Computed values

compound, space group, case, method, energy of substitution [eV]
Pd7ZnAs2Te2, "C2/m, no. 12", "indium-for-palladium substitution (6-fold site), 1 in 28", PET-OMat-S (machine-learned potential), 0.75